| crystal | symmetry | method | remark | formation energy per atom [eV/atom] |
|---|---|---|---|---|
| PdAuSn8 | C222 | GGA-PBE | doubtful: it includes the strain energy of another functional's geometry | -0.12 |